Computed values

- Si₆C₃Sn₂Ge (Cm): DFT (PBE) mean distance from Sn to its 3 nearest neighbours 2.295 Å, mean distance from Ge to its 3 nearest neighbours 2.096 Å
- Sn₃GeAsS₂Cl (Pm): rev-vdW-DF2 mean distance from Sn to its 3 nearest neighbours 2.725 Å, mean distance from Ge to its 3 nearest neighbours 2.517 Å
- Sn2Si5C5 (Cm): DFT (r2SCAN) mean distance from Sn to its 3 nearest neighbours 2.558 Å
- Sn2Si3C4Ge (P1): DFT (PBE) mean distance from Sn to its 3 nearest neighbours 2.231 Å